## C$_{6}$H$_{11}$Cl$_{3}$O$_{2}$ in P2$_{1}$/c, external pressure of 1 GPa
DD-RSH-CAM results
theoretical electronic band gap: 9.76 eV

## diyttrium carbide electride in R$\bar{3}$m, [0001], [11$\bar{2}$0] shear strain component = +5.4%
HSE06 results
theoretical electronic band gap: 0.00 eV
expt.: unstrained Y2C (R-3m): band gap 0 eV (metallic, no gap)